Calculated properties

r²SCAN run on trigonal K2 O7 Si2 Sn2 (P-3m1, no. 164) finished: formation energy = -2.4 eV/atom